First-principles data

| crystal | method | result |
|---|---|---|
| I4/mmm Ba2SnO4(001) on P63/mmc InGaO3(11-20) | r2SCAN+rVV10 | work of separation 1.74 J/m^2; shortest film–substrate distance 2.13 Å; interface dipole barrier -2.86 eV |
| R-3m NaTmS2(0001) on P63/mmc YCuO2(10-10) | r2SCAN+rVV10 | work of separation 0.376 J/m^2; shortest film–substrate distance 2.24 Å; interface dipole barrier -0.528 eV |
| film of tetragonal TlInTe2(110) on hexagonal MoTe2(0001) | r2SCAN+rVV10 | work of separation 0.268 J/m^2; shortest film–substrate distance 3.73 Å; interface dipole barrier -0.108 eV |
| film of cubic CdS(111)A on trigonal Ge2Sb2Te5(0001) | r2SCAN+rVV10 | work of separation 0.373 J/m^2; shortest film–substrate distance 3.14 Å; interface dipole barrier 0.501 eV |
| film of cubic TiPtSn(110) on cubic TiNiSn(110) | r2SCAN+rVV10 | work of separation 4.30 J/m^2; shortest film–substrate distance 2.53 Å; interface dipole barrier 0.287 eV |
| Au(001) in contact with TaN-terminated ε-Fe2N-type Ta2N(10−11) | r2SCAN+rVV10 | work of separation 2.57 J/m^2; min(W_sep, 2γ_metal) 2.57 J/m^2; equilibrium wetting angle θeq 32.0 deg; interfacial spacing d 1.83 Å |
| film of orthorhombic GdAlO3(001) on cubic ZnS(110) | r2SCAN+rVV10 | work of separation 1.45 J/m^2; shortest film–substrate distance 1.97 Å; interface dipole barrier -1.18 eV |
| P4/mmm Ca3BN3(100) on P42/mnm TiO2(110) | r2SCAN+rVV10 | work of separation 2.02 J/m^2; shortest film–substrate distance 1.73 Å; interface dipole barrier -3.15 eV |